First-principles data

formula; symmetry; case; method; Seebeck coefficient at 300 K and a carrier concentration of 1e+18 cm⁻³ [μV K⁻¹]; Seebeck coefficient at 300 K and a carrier concentration of 1e+19 cm⁻³ [μV K⁻¹]; Seebeck coefficient at 300 K and a carrier concentration of 1e+20 cm⁻³ [μV K⁻¹]; Seebeck coefficient at 300 K and a carrier concentration of 1e+21 cm⁻³ [μV K⁻¹]
half-Heusler lithium zinc arsenide; F-43m; positive charge carriers (holes); HSE06 with spin–orbit coupling; 429; 239; 98; 36